Compound; Space group; Case; Theory; Result
YHf2Re6; I41/amd; (211) surface; DFT (r2SCAN); surface energy γ 2.91 J/m²
GeSi₉; #20; -; r²SCAN+rVV10; "shear modulus μ 56 GPa; Young's modulus E 140 GPa"
Ga₂AlN₃(100); #115; -; DFT (r2SCAN); surface energy γ 2.18 J/m²
BiO(NO₃) (bismuthyl nitrate); #2; -; optB86b-vdW; magnetization M 0.00 μB per atom